First-principles data

Crystal & Space group & Case & Functional & Result & experiment \\
\hline
TaRu3AlZn & I4/mmm, No. 139 & - & r2SCAN & cell volume per atom 14 Å³/atom & - \\
2H-tungsten(IV) sulfide & - & -1% equibiaxial strain in (0001) & r2SCAN+rVV10 & calculated direct gap Eg,dir 2.043 eV & unstrained WS2 (P63/mmc): smallest direct gap = 2.0 eV (300 K, A exciton transition energy, exciton binding not added) \\
Be2GeTiP4 & I-4, No. 82 & - & PBEsol & bulk modulus B 85 GPa & - \\
TiNb2Mo3 & Cmm2, No. 35 & (100)-plane biaxial strain: +3.6%, cell clamped out of plane & r2SCAN & N(E) within ~0.2 eV of EF 1.065 states/eV per atom; total energy per atom referenced to zero strain 54.23 meV atom⁻¹; average in-plane stress (tensile positive) 13.23 GPa & - \\
Ag3Zn5 & Cmmm, No. 65 & - & PBEsol & intrinsic resistivity at 300 K 6 μΩ·cm & - \\
Ca2SnSe2S & Imm2, No. 44 & - & r2SCAN & cell volume per atom 26 Å³/atom & - \\
Ti2PtN & R-3m, No. 166 & keeping the Ti2RhN lattice & HISS & calculated band gap Eg 0.0 eV & - \\
AgNi & Pm-3m, No. 221 & - & r2SCAN & net magnetization 0.1 μ_B/atom & - \\